[PBEsol+DMFT] RhPS (P2_13, no. 198): largest lasting moment of a d shell in the paramagnet = 0.015 μB, largest instantaneous moment of a d shell = 1.174 μB
[PBEsol+DMFT] Mn3Al9Si (P63/mmc), Mo substituting for Mn, 1 in 6: largest lasting moment of a d shell in the paramagnet = 1.053 μB, largest instantaneous moment of a d shell = 2.137 μB
[PBEsol+DMFT] LiRuBi2O6 (R3) (remark: not the ground state): largest lasting moment of a d shell in the paramagnet = 2.304 μB, largest instantaneous moment of a d shell = 2.626 μB
[PBEsol+DMFT] PtNiO2, (11-20) film, about 7 Å thick (on the ordered crystal's own axes) (remark: not the ground state): largest lasting moment of a d shell in the paramagnet = 1.753 μB, largest instantaneous moment of a d shell = 1.843 μB
[PBEsol+DMFT] RbCrSe2 (R3m, no. 160), Cu(i) (q = 0) center, 28-atom cell: largest lasting moment of a d shell in the paramagnet = 3.471 μB, largest instantaneous moment of a d shell = 3.644 μB
[PBEsol+DMFT] B2 NiAl (Pm-3m), Cr substituting for Ni, 25% Cr: largest lasting moment of a d shell in the paramagnet = 0.468 μB, largest instantaneous moment of a d shell = 1.973 μB
[PBEsol+DMFT] Ba2RuAlO6 (R-3m, no. 166), Vac(Al) (q = 0) center (site 1 of 2), 40-atom cell (remark: not the ground state): largest lasting moment of a d shell in the paramagnet = 2.292 μB, largest instantaneous moment of a d shell = 2.627 μB
[PBEsol+DMFT] FePtNi2 (I-4m2, no. 119): largest lasting moment of a d shell in the paramagnet = 2.550 μB, largest instantaneous moment of a d shell = 2.783 μB
[PBEsol+DMFT] CuFe4Pd2Ni (P4/mmm, no. 123): largest lasting moment of a d shell in the paramagnet = 2.501 μB, largest instantaneous moment of a d shell = 2.743 μB
[PBEsol+DMFT] MgCo6SbAs3 (P-6m2, no. 187): largest lasting moment of a d shell in the paramagnet = 0.336 μB, largest instantaneous moment of a d shell = 1.442 μB
[PBEsol+DMFT] K2H6CoP2O8 (C2/m, no. 12), Vac(H) (q = 0) center (next to 1 P), 38-atom cell: largest lasting moment of a d shell in the paramagnet = 2.864 μB, largest instantaneous moment of a d shell = 2.888 μB
[PBEsol+DMFT] L12 Ni3Ge (Pm-3m): largest lasting moment of a d shell in the paramagnet = 0.080 μB, largest instantaneous moment of a d shell = 1.004 μB
[PBEsol+DMFT] Fe5Rh (C2/m, no. 12), (100)-oriented surface, 4.3 Å film: largest lasting moment of a d shell in the paramagnet = 2.795 μB, largest instantaneous moment of a d shell = 2.932 μB
[PBEsol+DMFT] NiPt3Ag5 (Imm2): largest lasting moment of a d shell in the paramagnet = 0.535 μB, largest instantaneous moment of a d shell = 1.038 μB, mass enhancement of the quasiparticles = 1.473
[PBEsol+DMFT] MnIr3 (Pm-3m), (111) surface, 4.4 Å film: largest lasting moment of a d shell in the paramagnet = 3.703 μB, largest instantaneous moment of a d shell = 3.844 μB
[PBEsol+DMFT] Ir2CoZn (Cm, no. 8), In(Zn) center, 1 in 9: largest lasting moment of a d shell in the paramagnet = 0.974 μB, largest instantaneous moment of a d shell = 1.674 μB
[PBEsol+DMFT] CuO (P4_2/mmc, no. 131): largest lasting moment of a d shell in the paramagnet = 0.830 μB, largest instantaneous moment of a d shell = 0.936 μB
[PBEsol+DMFT] Ti4MnTe4 (I4/m, no. 87): largest lasting moment of a d shell in the paramagnet = 2.295 μB, largest instantaneous moment of a d shell = 2.794 μB
[PBEsol+DMFT] Sb2CrS6 (P-1), Se substituting for S (next to 1 Cr and 2 Sb), 1 in 24: largest lasting moment of a d shell in the paramagnet = 2.930 μB, largest instantaneous moment of a d shell = 3.206 μB
[PBEsol+DMFT] Cu2FeGe3 (Cmmm, no. 65): largest lasting moment of a d shell in the paramagnet = 0.534 μB, largest instantaneous moment of a d shell = 1.781 μB, mass enhancement of the quasiparticles = 1.366
[PBEsol+DMFT] L12 MnNi3 (Pm-3m, no. 221), Ir(Ni) center, 1 in 24: largest lasting moment of a d shell in the paramagnet = 3.446 μB, largest instantaneous moment of a d shell = 3.627 μB
[PBEsol+DMFT] CsCrTe2 (R-3m, no. 166): largest lasting moment of a d shell in the paramagnet = 3.485 μB, largest instantaneous moment of a d shell = 3.670 μB
[PBEsol+DMFT] BiRhBr6 (C2, no. 5): largest lasting moment of a d shell in the paramagnet = 0.000 μB, largest instantaneous moment of a d shell = 1.121 μB
[PBEsol+DMFT] Rb2NaRuF6 (Fm-3m, no. 225), (110)-oriented surface, 9.0 Å film: largest lasting moment of a d shell in the paramagnet = 0.957 μB, largest instantaneous moment of a d shell = 1.231 μB
[PBEsol+DMFT] ScRu2P2 (I4/mmm), (100) surface, 4.0 Å film: largest lasting moment of a d shell in the paramagnet = 0.121 μB, largest instantaneous moment of a d shell = 1.452 μB, mass enhancement of the quasiparticles = 1.106
[PBEsol+DMFT] CaMnIrGe2 (I-4m2, no. 119), Ni(Ir) center, 20% Ni: largest lasting moment of a d shell in the paramagnet = 2.612 μB, largest instantaneous moment of a d shell = 2.999 μB
[PBEsol+DMFT] ScHfRhCo (F-43m): largest lasting moment of a d shell in the paramagnet = 0.484 μB, largest instantaneous moment of a d shell = 1.486 μB
[PBEsol+DMFT] CrAl8 (I4/mmm, no. 139): largest lasting moment of a d shell in the paramagnet = 2.563 μB, largest instantaneous moment of a d shell = 3.068 μB
[PBEsol+DMFT] V2Ti2O7 (P-1, no. 2), (010)-oriented surface, 5.0 Å film: largest lasting moment of a d shell in the paramagnet = 1.946 μB, largest instantaneous moment of a d shell = 2.179 μB
[PBEsol+DMFT] FeAl6 (Cmcm): largest lasting moment of a d shell in the paramagnet = 0.121 μB, largest instantaneous moment of a d shell = 1.629 μB, mass enhancement of the quasiparticles = 1.115
[PBEsol+DMFT] Ti3TaCoAl5 (P4mm): largest lasting moment of a d shell in the paramagnet = 0.322 μB, largest instantaneous moment of a d shell = 1.667 μB, mass enhancement of the quasiparticles = 1.314
[PBEsol+DMFT] MgScCrS4 (Imma), Zr substituting for Sc, 1 in 4: largest lasting moment of a d shell in the paramagnet = 3.317 μB, largest instantaneous moment of a d shell = 3.500 μB